[B2GP-PLYP-D3(BJ)//ωB97X-D3(BJ)] gas-phase dissociative ionization e⁻ + MoO2(NEt2) → MoO2 + NEt2⁺ (rearranged) + 2 e⁻ (remark: not checked against measurements): thermochemical threshold energy at 0 K = 9.10 eV
[r2SCAN on r2SCAN+rVV10 geometries] pristine Ru(0001), surface Ru atom (bonded to 9 Ru, and to C of the adsorbate; 0.1 Å above the adsorbate-free surface's top heavy atom; one of 2 alike) beside intact adsorbed W(CO)6, coverage 0.99 per nm² (remark: at best metastable, as a reacted form is lower): Bader charge of Ru (ground state) = 0.07 e, Bader charge of Ru (with the core hole, counting its charge) = -0.23 e
[HSE06 ΔSCF on r2SCAN geometries] wurtzite zinc monoxide, S-vacancy pair (S_O–V_Zn), charge 0, atom: Zn with 3 O at 1.97 to 1.98 Å and 1 S at 2.36 Å, 2.0 Å from the defect (remark: such values missed their lab check, which had only other elements): core-level Zn 2p binding-energy shift (relative to the perfect crystal) = 0.31 eV
[r2SCAN ΔSCF on r2SCAN+rVV10 geometries] pristine Pt(111), Mo atom (in MoO2; bonded to 2 O, and to 4 Pt of the surface) of the adsorbed product of the step MoO2Cl* → MoO2* + Cl* (earlier: MoO2Cl2 dissociates at its bond to Cl), coverage 0.94 per nm² (remark: its lab check passed, but had no case like this; the program warned about the relaxation's electronic state; its calibration, in a metal, may not carry over; the product may have lower forms; less sure for a transition metal in a compound): core-level Mo 3d5/2 binding energy (from the Fermi level, calibrated to one measured line) = 229.36 eV
[HSE06 on r2SCAN geometries] amorphous In-Ga-Zn oxide (In:Ga:Zn = 1:2:1), In atom (bonded to 5 O; 3.70 Å from the defect) at an O vacancy holding one H (charge +1; as H on metal; the missing O was bonded to 1 In, 2 Ga and 1 Zn; nearest metals Ga at 1.8 Å, Ga at 2.1 Å, In at 2.2 Å, Zn at 2.4 Å and Zn at 3.6 Å) (remark: such values missed their lab check, which had only other elements; a learned potential made the glass): quadrupole coupling C_Q of ¹¹⁵In = 254 MHz
[ωB97M-V/SMD//B3LYP-D4 with no outer waters] aqueous [Zr(H3SiO4)(OH)4(H2O)]⁻, distorted octahedral, singlet, ligand bound by 1 O, protonated at O ×3; ligand, in any protonation state: silicate: intrinsic atomic orbital charge on Zr = 1.68 e, intrinsic atomic orbital charge on the H3SiO4 ligand = -0.75 e, mean intrinsic atomic orbital charge per hydroxide ligand = -0.52 e, intrinsic atomic orbital charge on the water ligand = 0.16 e, intrinsic atomic orbital charge on the most positive H = 0.430 e
[rev-vdW-DF2] reaction MoCl5* + Si* → MoCl4* + SiCl* on Si-terminated tetragonal MoSi2(112) precovered with 16.9 Si per nm², 1.24 nm² cell (remark: the layer has a lower arrangement that the search missed; the surface itself rearranges; the layer rearranges into a lower form than its reference): Mo-Cl distance in the transition state (breaking bond) = 2.44 Å, Cl-Si distance in the transition state (forming bond) = 3.31 Å, magnitude of the transition state's imaginary frequency (rigid slab) = 64 cm-1, net Bader charge on the adsorbate in the transition state = -1.21 e, zero-point correction to the forward barrier = -0.01 eV
[optB88-vdW//rev-vdW-DF2] CH₃CC/NiSi₂(111) (Si-terminated) (remark: the same calculation in rev-vdW-DF2 missed its lab check): formation energy (against CH4(g) and H2(g)) = 4.00 eV
[ωB97M-V//ωB97X-D3(BJ)] dissociative electron attachment to gas-phase GaH₂F yielding F⁻ and GaH₂ (remark: not checked against measurements): thermochemical threshold energy at 0 K = 2.31 eV
[DFT-r2SCAN] am-Ga₂O₃, O atom (bonded to 3 Ga at 1.83 to 2.11 Å), defect-free, quenched sample 1 (remark: such values missed their lab check; a learned potential made the glass): quadrupole coupling C_Q of ¹⁷O = 4.97 MHz, field-gradient asymmetry η = 0.52
[LAK on r2SCAN geometries] amorphous In-Zn mixed oxide with a molar In-to-Zn ratio of 1:5, O atom (bonded to 1 In and 3 Zn at 1.98 to 2.11 Å), defect-free, quenched sample 2 (remark: such values missed their lab check; a learned potential made the glass): quadrupole coupling C_Q of ¹⁷O = -2.33 MHz
[harmonic transition-state theory on RPBE//rev-vdW-DF2] the reaction Ti(C6H6)(NH3)* → Ti(NH3)* + C6H6* on N/Ti-terminated TiN(100): log10 of the forward rate constant in s⁻¹ (200 °C) = -0.7, log10 of the forward rate constant in s⁻¹ (300 °C) = 2.0, log10 of the forward rate constant in s⁻¹ (400 °C) = 3.9, log10 of the backward rate constant in s⁻¹ (300 °C, per site at unit coverages) = 11.8
[r2SCAN+rVV10] Cl-covered Cu(111) at a coverage of 9.1 Cl atoms/nm², starting from the clean surface, 0.66 nm² cell: number of broken back bonds in the cell = 0.0
[DFT-HSE06] monoclinic zirconium oxide (space group P2₁/c, monoclinic), substitutional As on the O site, charge +2, spin 1/2, on the O site with 3 Zr at a mean 2.09 Å, about C1 symmetry, nucleus: Zr with 6 O at 2.05 to 2.21 Å and 1 As at 2.58 Å, 2.58 Å from the atom with the most spin (remark: this charge is never the stable one; the isotropic part lacks core polarization): axial ⁹¹Zr hyperfine coupling b (A∥ = a + 2b) = -5.59 MHz
[r2SCAN+rVV10] polar orthorhombic (Pca21) Hf₀.₅Zr₀.₅O₂ with Lu on 12.5% of the cation sites and Ta on 12.5% of the cation sites, stress-free, one quasi-random Hf12Zr12Lu4Ta4O64 cell, single domain, axis 1 the long one and 3 along the polarization as counted from fluorite (remark: not checked against measurements): piezoelectric constant d33 = -2.4 pm/V, piezoelectric constant d31 = -3.4 pm/V, piezoelectric constant d32 = -2.1 pm/V, piezoelectric constant d15 = -3.1 pm/V, piezoelectric constant d24 = 7.7 pm/V, piezoelectric constant d33,f of a clamped film (along c) = -4.11 pm/V
[r2SCAN on HSE06 geometries] zinc-blende indium monophosphide (space group F-43m, cubic), vacancy-vacancy pair (V_In–V_P), charge +1, spin 1/2, about Cs symmetry, nucleus: In with 4 P at 2.56 Å, 4.8 Å from the atom with the most spin: net spin on the atom (in its Voronoi cell) = -0.002 electrons